{"compound": "Ce-doped antipolar orthorhombic Pbca ZrO2 with 6.25% of the cation sites occupied by Ce", "system": "clamped to the polar phase's (001) plane at -2% biaxial strain, in its own lowest orientation, one quasi-random Zr30Ce2O64 cell", "method": "DFT (LDA)", "remark": "not checked against measurements", "energy difference from the polar Pca2_1 film, E − E_film(Pca2_1) [meV per formula unit]": -39.1}
{"compound": "polar orthorhombic (Pca21) Hf0.5Zr0.5O2 with La on 12.5% of the cation sites and W on 6.25% of the cation sites", "system": "stress-free, one quasi-random Hf13Zr13La4W2O64 cell, single domain, axis 1 the long one and 3 along the polarization as counted from fluorite", "method": "DFT-r2SCAN", "remark": "not checked against measurements", "d33 [pm/V]": -5.4, "d31 [pm/V]": -16.9, "d32 [pm/V]": 2.6, "d15 [pm/V]": -8.1, "d24 [pm/V]": 0.9, "effective piezoelectric coefficient d33,f of a clamped film along c [pm/V]": -6.82}
{"compound": "the gas-phase dissociative electron attachment e⁻ + Zn(tBu)2 → Zn(tBu)⁻ + tBu", "method": "ωB97M-V//ωB97X-D3(BJ)", "remark": "not checked against measurements", "Eth (thermochemical, 0 K) [eV]": 1.50}
{"compound": "trifluoroacetylacetone (enol) adsorbed on bare Co(0001)", "system": "coverage 1.19 per nm², intact", "method": "r2SCAN+rVV10 in VASP", "remark": "this method missed its lab check", "E_ads (negative for stable adsorption) [eV]": -1.64}
{"compound": "the gas-phase ion-pair formation e⁻ + MoHF4 → MoHF3⁺ + F⁻ + e⁻", "method": "CCSD(T)//ωB97X-D3(BJ)", "remark": "not checked against measurements", "Eth (thermochemical, 0 K) [eV]": 10.03}
{"compound": "β-Si3N4", "space_group": "P63/m", "system": "vacancy of N, charge +2, spin 1/2, on the N site with 3 Si at a mean 1.73 Å, about Cs symmetry, nucleus: Si with 3 N at 1.68 Å, with the most spin", "method": "r2SCAN on HSE06 geometries", "remark": "this charge is never the stable one; the isotropic part lacks core polarization", "isotropic HFCC of ²⁹Si [MHz]": -112, "²⁹Si dipolar hyperfine coupling T (A∥ = a_iso + 2T) [MHz]": -14.6}
{"compound": "corundum (aluminum oxide)", "system": "copper-for-aluminum substitution, charge +1, spin 1/2, about C1 symmetry", "method": "DD-PBE0 on HSE06 geometries", "integrated spin density summed over all Al sites [electrons]": 0.00, "integrated spin density summed over all Cu sites [electrons]": 0.56, "integrated spin density summed over all O sites [electrons]": 0.44}
{"compound": "amorphous oxide of In and Zn in the atomic ratio 1:2", "system": "Zn atom (neighbours O at 1.92, 1.93 and 1.98 Å; nearest metal Zn at 2.72 Å; 2.02 Å from the defect) at an O vacancy (charge +1; the missing O was bonded to 4 Zn; nearest metals Zn at 1.9 Å, Zn at 1.9 Å, Zn at 2.0 Å, Zn at 2.4 Å and Zn at 3.4 Å)", "method": "HSE06 on r2SCAN geometries", "remark": "not checked against measurements; a learned potential made the glass; it may ionize in a larger cell; the isotropic part lacks core polarization; this form is never the stable one in HSE06", "contact hyperfine coupling to the Zn-67 nucleus [MHz]": 132, "smallest-magnitude principal component of the zinc-67 hyperfine interaction [MHz]": 124, "⁶⁷Zn hyperfine tensor eigenvalue of second-largest magnitude [MHz]": 126, "zinc-67 principal hyperfine parameter A of largest magnitude [MHz]": 146}
{"compound": "reaction Ru(Me-amd)2* + O* → Ru(Me-amd)* + CH3NC(CH3)(O)NCH3* on Ru(0001)", "system": "Me-amd: N,N'-dimethylacetamidinate", "method": "harmonic transition-state theory on r2SCAN+rVV10//rev-vdW-DF2", "remark": "the same calculation in rev-vdW-DF2 missed its lab check on barriers; the saddle is only one stage's, and another may be higher; the barrier may be too low, as DFT didn't follow the whole path; DFT didn't follow the whole path", "log10 of the forward rate constant in s⁻¹ at 200 °C, per site at unit coverages": -11.2, "log10 of the forward rate constant in s⁻¹ at 300 °C, per site at unit coverages": -6.8, "log10 of the forward rate constant in s⁻¹ at 400 °C, per site at unit coverages": -3.6, "log10(k_rev/s⁻¹) at 300 °C, per site at unit coverages": 4.4}
{"compound": "PdIn", "space_group": "Pm-3m", "system": "r2SCAN structure", "method": "HSE06 + Boltzmann transport with a constant mean free path", "remark": "not checked against measurements", "[ρ(B) − ρ(0)]/ρ(0) (orbital, B ⊥ J, mean of three axes, Bλ = 100 T nm) [%]": 0.49, "[ρ(B) − ρ(0)]/ρ(0) (orbital, B ⊥ J, mean of three axes, Bλ = 1000 T nm) [%]": 15, "orbital LMR at B × MFP = 100 T nm (mean of three axes) [%]": 0.14, "orbital LMR at B × MFP = 1000 T nm (mean of three axes) [%]": 6.2}
{"compound": "amorphous SiO2 with 4.1 Si-CH3 per nm²", "system": "F atom (bonded to Si of the surface) of reacted BF3 (split into CH3BF2 (with CH3 from the slab, with no bond to the surface) and F (on Si)), coverage 0.69 per nm²", "method": "PBEsol ΔSCF on r2SCAN+rVV10 geometries", "remark": "its lab check passed, but had no case like this; one small patch, and a learned potential made the glass; other products may be lower", "F 1s XPS peak position on a binding-energy scale zeroed at the adsorbate-free surface's vacuum level and calibrated with one measured line [eV]": 691.61}
{"compound": "single Sc atom on freestanding graphene with a double vacancy", "method": "HSE06+rVV10 on r2SCAN+rVV10 geometries", "remark": "not checked against measurements; leaving the opening costs more", "penetration barrier through the sheet from the landing site [eV]": 1.10}